Q: What does r2SCAN on r2SCAN+rVV10 geometries give for a surface Ni atom (bonded to 4 Si, and to Cl and W of the adsorbate; 0.3 Å above the adsorbate-free surface's top heavy atom) beside intact adsorbed WOCl4 on clean (010) face of orthorhombic NiSi (Pnma, shortest axis b) (surface coverage 0.89 nm⁻²) (remark: the thin slab distorts; the surface is metastable, as it has a lower form; at best metastable, as a reacted form is lower)?
A: The Bader effective charge of nickel in the ground state is -0.35 e and the Bader charge on Ni in the core-hole state, including the charge of the hole is 0.00 e.

Q: What does PBEsol on HSE06 geometries give for a vacancy of O next to a vacancy of O in hexagonal La2O3 in P-3m1 (charge -2, spin 1, on the O site with 6 La at a mean 2.73 Å and the O site with 4 La at a mean 2.39 Å, about Cs symmetry, nucleus: La with 6 O at 2.38 to 2.85 Å, 3.69 Å from the atom with the most spin) (remark: hardly checked against measurements for such a metal; the orbital term is left out, and may be large; the isotropic part lacks core polarization)?
A: The isotropic part of the ¹³⁹La hyperfine tensor is 5.31 MHz and the b(¹³⁹La) (A∥ = a_iso + 2b) is 3.80 MHz.

Task: estimate the ωB97X-D3(BJ) result for gaseous OsOCl3 (name: trichlorooxoosmium).
Answer: r(Os-O) 1.654 angstrom, shortest centre–ligand Os–Cl bond distance 2.220 angstrom, max. central atom-ligand distance d(Os-Cl) 2.235 angstrom, smallest Cl–Os–Cl bond angle 95 degrees, maximum Cl–Os–Cl valence angle 113 degrees and minimum bond angle θ(Cl–Os–O) 111 degrees

Q: What does HSE06 on r2SCAN geometries give for an O atom (bonded to 1 In, 1 Ga and 1 Zn; 3.59 Å from the defect) at interstitial H (charge +1; as a hydroxyl; nearest metals Ga at 2.4 Å, Ga at 2.6 Å, In at 2.8 Å, Zn at 3.1 Å and In at 3.3 Å) in amorphous phase of In-Ga-Zn-O with 1:1:2 cation stoichiometry (remark: such values missed their lab check; a learned potential made the glass)?
A: The ¹⁷O quadrupolar coupling constant C_Q is 5.69 MHz.

Q: What does ωB97M-V/C-PCM//B3LYP-D4 give for the aqueous cleavage of the Sn-O bond of Sn(OH)3-OSi(OH)3 (a cluster model of a silicate of Sn) by OH⁻ (3 further explicit waters, etchant at 1 mol/L, hydrolysis) (remark: this method missed its lab check; rough, as its top isn't a saddle; the metal has fewer neighbors than in many solids, so may react far more easily than its film; the metal may hold too few waters; ωB97M-V's barriers on metals are below measured ones; forms with a further bridge, which can be much lower, were left out)?
A: The Gibbs free energy barrier at 25 °C (largest rise from the reactants or any preceding minimum) is 37.4 kJ mol⁻¹ and the log10 of the Eyring rate constant per bond (s⁻¹) at 25 °C and 1 M etchant is 6.2.

Task: estimate the r2SCAN+rVV10 result for wurtzite GaN with Mg on 18.8% of the cation sites and compensating vacancies on 6.25% of the N sites (stress-free, one quasi-random Ga39Mg9N45 cell, single domain) (remark: not checked against measurements).
Answer: 33 component of the piezoelectric stress tensor e 0.94 C m⁻², 31 component of the piezoelectric stress tensor e -0.42 C m⁻², 15 component of the piezoelectric stress tensor e -0.32 C m⁻² and e31,f -0.70 C m⁻²

Task: estimate the DFT (PBEsol) result for the band of the bend of OH bonded to Hf and Zr (the higher in wavenumber of 2 such; one mode per cell) at the reacting site after the step Hf-O-H* + ZrCl4 → Hf-O-ZrCl3* + HCl (earlier: HfCl4 binds at O-H and loses Cl as HCl, then H2O replaces the grafted group's Cl with OH, releasing HCl (three times)) on hydroxylated (101) face of α-cristobalite SiO2 with 4.9 OH nm⁻² present as single silanols (in-plane cell area of 1.6 nm²) (remark: not checked against measurements; the product may have lower forms; rough, from few k-points).
Answer: in-plane infrared intensity Ix + Iy per cell 370 km/mol

Q: What does B3LYP-D4/C-PCM give for the first transition state in the aqueous cleavage of the Si-N bond of Si(NHSiH3)2(NH2)-NH2 (a cluster model of silicon nitride) by HF2⁻ (3 further explicit waters, etchant at 1 mol/L, associative path; at this point: Si-F forms)?
A: The Si-N bond distance (bond to the leaving group) is 1.717 angstrom, the imaginary-mode frequency νi (magnitude) is 86 cm-1, the incipient Si–F bond length is 2.440 angstrom and the angle of the bond being formed to the leaving-group bond is 79 degrees.